First-principles data

Within r2SCAN shifted to the HSE06 gap, GdBe$_3$As$_3$ (gadolinium beryllium arsenide) (space group #148) is found to have a calculated offset of the absorption onset above the band gap of 0.94 eV, a photon energy at which the direct absorption coefficient reaches 10 μm⁻¹ of 1.96 eV, a direct optical absorption coefficient α at λ = 589 nm of 28 per μm and an ideal solar conversion efficiency of a 0.5 micron thick PV cell without phonon-assisted absorption of 8.6 %.